DFT results

α-quartz SiO2 (P3221), P on Si's site next to a vacancy of Si, charge 0, spin 1/2, about C1 symmetry, nucleus: O with 2 Si at 1.67 Å, part of the defect, 2.86 Å from the atom with the most spin by HSE06 hybrid DFT => ¹⁷O hyperfine coupling (A_xx + A_yy + A_zz)/3 0.64 MHz, ¹⁷O anisotropic HFCC A_aniso (A∥ = A_iso + 2A_aniso) -0.34 MHz, quadrupolar coupling constant χ of oxygen-17 -7.93 MHz, quadrupolar asymmetry parameter η_Q 0.00, net unpaired spin inside the atomic Voronoi polyhedron -0.001 electrons
amorphous multicomponent oxide with In, Ga and Zn cations in a mole ratio of 2:2:1, O atom (bonded to 1 In and 3 Ga; 3.90 Å from the defect) at interstitial H (charge -1; as a hydroxyl; nearest metals Zn at 2.5 Å, In at 2.7 Å, In at 2.8 Å, Ga at 2.9 Å and Zn at 2.9 Å) by LAK on r2SCAN geometries (remark: such values missed their lab check; a learned potential made the glass; it may ionize in a larger cell; metals trap two of the electrons, and in HSE06 such forms are almost never as stable as charge +1; includes a lasting rearrangement of the glass) => ¹⁷O quadrupolar coupling constant C_Q 2.14 MHz
InP, V_P–N_P pair, defect charge +3, Cs point symmetry by PBEsol at r2SCAN's lattice => smallest bond length r(N–In) at the defect centre (64-site cell, one-point Brillouin-zone sampling) 2.159 angstrom
one Bi atom on free-standing monolayer 1T-HfSe2 with two Se vacancies, one in each face and as close as they can be, where it lands by r2SCAN+rVV10 => QTAIM charge of Bi -0.94 e, r_min(Bi–Hf) 2.88 angstrom
freestanding (111)-oriented monoclinic ZrO₂ (P21/c) thin film with a thickness of 5 cation layers, clean surface by r2SCAN+rVV10 (remark: not checked against measurements) => σ_surf along the 7.33 Å cell vector (tension-positive convention) 4.41 N/m, surface stress component perpendicular to the 7.33 Å axis (positive in tension) 1.80 N/m, unsigned shear surface stress along the cell's 7.33 Å side 1.36 N/m
Si(100)-2×1 fully covered by H–Si–Si–NH₂ dimers with the same orientation along the row, aniline adsorbed, simulation cell cross-section 1.18 nm² by r2SCAN+rVV10 => dipole moment change per cell upon adsorption (positive end outward = positive) -0.07 e Å, zero-point energy correction to the adsorption energy 0.03 eV, entropy change on adsorption (harmonic approximation, 250 °C, 1 bar) -167 J/(mol K)
anion dissociation (IrCl₂Br₂⁻ → IrClBr₂⁻ + Cl, gas phase) by ωB97M-V//ωB97X-D3(BJ) (remark: not checked against measurements; a ground state's spin is unsure) => reaction energy for dissociation at 0 K 3.31 eV
one Sr atom on free-standing monolayer 1H-TaS2 with two S vacancies, one in each face and as close as they can be by RPBE on rev-vdW-DF2 geometries (remark: not checked against measurements) => ΔE‡ for passage through the sheet, relative to the landing site 3.99 eV
COOH(ads) → CO₂(ads) + H(ads) on Al-terminated Al₃Ta(110) by harmonic transition-state theory on optB88-vdW//rev-vdW-DF2 (remark: the same calculation in rev-vdW-DF2 missed its lab check on barriers; further bonds break past the saddle) => log10(k_1/s⁻¹), forward step, T = 200 °C 4.4, log10(k_1/s⁻¹), forward step, T = 300 °C 5.9, log10(k_1/s⁻¹), forward step, T = 400 °C 6.9, log10 of the reverse rate constant in s⁻¹ at 300 °C, per site at unit coverages 3.8
wz-GaN with a cation-site Y concentration of 8.33%, (0001)-oriented film at -3% biaxial strain, single Ga₄₄Y₄N₄₈ special quasirandom structure, lowest unconstrained polarization-switching path found for 48 formula units by r2SCAN meta-GGA (remark: not checked against measurements) => polarization switching barrier 102.3 meV per formula unit
reaction cyclo[CH2CH2CH2CHCH2CH2CHCH]* → cod* + H* on Al/Ir-terminated IrAl(110), cod: 1,5-cyclooctadiene by r2SCAN+rVV10//rev-vdW-DF2 (remark: not checked against measurements) => reaction energy for separately adsorbed reactants and products -0.73 eV
wurtzite AlN with Sc on 50% of the cation sites, (0001) film at -2% biaxial strain, one quasi-random Al24Sc24N48 cell, uniform polarization reversal through the layered hexagonal structure by r2SCAN+rVV10 (remark: not checked against measurements) => polarization switching barrier 181.4 meV per formula unit, total energy change on polarization reversal with the dopant configuration frozen 2.5 meV per formula unit
C-N bond scission in adsorbed CN to give C* + N* on Al/Sc-terminated Al₃Sc(111) by r2SCAN+rVV10//rev-vdW-DF2 (remark: not checked against measurements; the surface itself rearranges; an adsorbed atom has sunk below the surface) => reaction energy for separately adsorbed reactants and products -0.83 eV
aminated monoclinic HfO₂(001) with 3.8 × 10¹⁴ cm⁻² bridging NH₂ and 3.8 × 10¹⁴ cm⁻² bridging OH, reaction BuSH → SBu* + H* (by S-H scission; BuSH = butanethiol), simulation cell cross-section 1.06 nm² by HSE06-D3(BJ)//r2SCAN+rVV10 (remark: not checked against measurements; the slab has a lower form) => annealed-surface reaction energy, separated reactants to adsorbed products -0.99 eV
SiH/Ru(101̄1) by rev-vdW-DF2 (remark: this method missed its lab check) => formation energy ΔE_f with respect to gaseous SiH₄ and H₂ -2.40 eV
transformation of SiF₃(CH₃) plus H₂O₂ into SiF₃(OCH₃) plus H₂O under aqueous conditions, undissociated solutes at 1 mol L⁻¹ in pure water, no explicit solvent molecules by DLPNO-CCSD(T)/CBS//B3LYP-D4 plus ωB97M-V/SMD solvation (remark: checked against only a few measurements) => ΔG of reaction (25 °C) -318.5 kJ mol⁻¹
gas-phase ion-pair formation e⁻ + Zr(CF3)(OMe)3 → Zr(OMe)3⁺ + CF3⁻ + e⁻ by r2SCAN-D4//ωB97X-D3(BJ) (remark: not checked against measurements) => thermodynamic threshold (T = 0 K) 7.39 eV
Σ59 (3 3 10)[1-10] symmetric tilt grain boundary in bcc Nb by r2SCAN meta-GGA (remark: not checked against measurements; may depend on the cell's size) => work of separation relative to the crystal's relaxed free surfaces 3.87 J/m^2
Cl loss from cyclo[CH(SiCl₂)CHCHCHCH]* to the surface, giving cyclo[CH(SiCl)CHCHCHCH]* + Cl*, on Ni/Si-terminated NiSi(111) by harmonic transition-state theory on RPBE//rev-vdW-DF2 => log10(k_1/s⁻¹), forward step, T = 200 °C 13.0, log10(k_1/s⁻¹), forward step, T = 300 °C 13.1, log10(k_1/s⁻¹), forward step, T = 400 °C 13.1, log10 of the reverse rate constant in s⁻¹ at 300 °C, per site at unit coverages 9.7
gas-phase reaction [Sr(OtBu)2]2 → 2 Sr(OtBu)2 by ωB97M-V//PBE0-D3(BJ) (remark: not checked against measurements) => enthalpy of dissociation at 298 K 265.1 kJ mol⁻¹, Gibbs free energy change of the reaction at 298 K and 1 bar 193 kJ mol⁻¹, Gibbs free energy change of the reaction at 500 K and 1 bar 142 kJ mol⁻¹, Gibbs free energy change of the reaction at 700 K and 1 bar 91 kJ mol⁻¹
gas-phase dissociative ionization e⁻ + CuCp(thf) → CuCp⁺ + THF + 2 e⁻, thf: tetrahydrofuran by B2GP-PLYP-D3(BJ)//ωB97X-D3(BJ) (remark: not checked against measurements) => thermodynamic threshold (T = 0 K) 8.78 eV
Mo (Im3̄m, cubic), sheared along [1̄1̄1] on (123), cell otherwise free to relax by RPBE => shear stress (true) at 1.4% applied shear strain 1.75 GPa, shear stress (true) at 3.5% applied shear strain 4.38 GPa, shear stress (true) at 7% applied shear strain 8.36 GPa, shear stress (true) at 10.5% applied shear strain 11.7 GPa, shear stress (true) at 14% applied shear strain 13.9 GPa, shear stress (true) at 17.5% applied shear strain 14.8 GPa
the third transition state in the aqueous cleavage of the Si-N bond of Si(NH2)2F-NHSiH3 (a cluster model of silicon nitride) by HF with acetic acid, 3 further explicit waters, etchant at 1 mol/L, its parts already together, associative path; at this point: Si-O forms by B3LYP-D4/C-PCM => distance between the central Si and the leaving N 1.709 angstrom, imaginary frequency magnitude 91 1/cm, forming Si–O bond distance 2.905 angstrom, angle between the incoming and leaving groups at the reaction center 175 °
ordered Hf₀.₅Zr₀.₅O₂ (Pc, monoclinic), Hᵢ–Al_Zr pair, polar orthorhombic phase, Hf and Zr in alternate (001) planes, charge 0, atom: O with 1 H at 0.98 Å, 1 Al at 1.96 Å, 1 Hf at 2.38 Å and 1 Zr at 2.45 Å, 1.0 Å from the defect by r2SCAN meta-GGA => net Bader charge on O in the ground state -1.45 e, shift in the QTAIM atomic charge of O from its value in the defect-free crystal -0.13 e